DFT results

GGA-PBEsol predicts that Sc2TiSiO7 [Cm] (remark: doubtful) has a mean electron mass of 3.40 electron masses.
GGA-PBE gives a (110)-oriented surface of BN [#216] (6.4 Å thick layer) a mean distance to the nearest neighbour of 1.513 Å, a distance between the film's outermost nuclei of 5.128 Å and a shortest distance between two atoms of 1.459 Å.
PBE+D3(BJ) predicts that W$_{2}$Mo$_{2}$Se$_{7}$Te [#6] (remark: doubtful) has a mean electron mass of 0.57 electron masses.
LDA gives an O-for-N substitution (site 3 of 4) in alpha-Si$_{3}$N$_{4}$ (1 in every 16 substituted) (remark: doubtful: it includes the strain energy of another functional's geometry) a substitution energy of 1.14 eV.